Calculated properties

## Cu(100)-c(2×2)-Cl (fourfold hollow sites), tricarbonyl(trimethylenemethane)ruthenium adsorbed, A = 1.01 nm², P = 10 Pa
transition-state theory on optB88-vdW//r2SCAN+rVV10 results
remark: not checked against measurements
log10 of the equilibrium fractional coverage by the intact molecule at 250 °C, ignoring reactions: -8.3

## methyl-functionalized amorphous SiO₂ (model of SiOCH) with 2.8 Si-CH₃/nm² and 1.4 OH/nm², reaction Co(CO)3(NO) → Co(CO)2(NO)* + CO at a full inhibitor layer of (dimethylamino)trimethylsilane (bound by SiMe3(NMe2) + H* → SiC3H9* + C2H7N; 0.7 per nm²), A = 1.45 nm², P = 10 Pa
transition-state theory on rev-vdW-DF2//r2SCAN+rVV10 results
remark: not checked against measurements; from a constrained structure, not a true saddle; one patch of a glass that a learned potential made; the slab may have a lower form; with estimated vibrations
activation energy for reaction out of the adsorbed state from the Arrhenius equation at 250 °C: 1.44 eV
base-10 logarithm of the unimolecular rate constant from the adsorbed state in s⁻¹ at 250 °C: -0.6
log10 of the reverse rate constant in s⁻¹ at 250 °C: 11.8
log10 of the reaction probability at 250 °C: -14.5

## Ru(0001), with a full layer of H in fcc hollows, reaction Hf(NMe2)4 → Hf(NMe2)3* + NMe2* (Hf(NMe2)4 = tetrakis(dimethylamido)hafnium), 1.01 nm² cell
RPBE//r2SCAN+rVV10 results
remark: not checked against measurements
ΔE_rxn (separated reactants → adsorbed products): 2.39 eV

## W(110), with half a layer of O in threefold hollows (2×1), reaction MoCl5 → MoCl4* + Cl* at a full inhibitor layer of butanethiol (bound by BuSH → C4H9S* + ½ H2; 5.3 per nm²), 1.70 nm² cell
r2SCAN+rVV10 results
remark: an inhibitor lifts off the surface, over an unknown barrier; an unconfirmed saddle; includes a rearrangement of the surface; the inhibitors move aside, over an unknown barrier
transition-state Bader charge of the reacting W atom: 0.72 e
transition-state Bader charge of the reacting O atom: -1.08 e
transition-state Bader charge of the reacting Mo atom: 1.85 e
transition-state Bader charge of the reacting Cl atom: -0.58 e

## amorphous HfO₂ with an OH density of 6.7 nm⁻² and an adsorbed O-Ru(cymene)(chd·H)* left by O-H* + Ru(cymene)(chd), reaction Ru(cymene)(chd·H)* + H2 → RuH(cymene)(chd·H)* + H* (with that H on an atom that held the fragment), A = 1.19 nm², P = 10 Pa
transition-state theory on r2SCAN+rVV10 results
remark: not checked against measurements; a lower path may exist; one patch of a glass that a learned potential made; with estimated vibrations
log10 of the prefactor of the reaction from the adsorbed state in s⁻¹ at 250 °C: 12.6
base-10 logarithm of the unimolecular rate constant from the adsorbed state in s⁻¹ at 250 °C: -2.2

## bare TiN(100), (cyclopentadienyl)tris(dimethylamido)zirconium adsorbed, 1.16 nm² cell
r2SCAN+rVV10 results
remark: crowded by its periodic images
shortest distance from the molecule's Zr to the surface's N: 2.37 Å
shortest distance from the molecule's N to the surface's Ti: 2.25 Å
maximum adsorption-induced Zr–N bond stretching in the molecule: 13 %
Bader net charge of the adsorbate: -0.39 e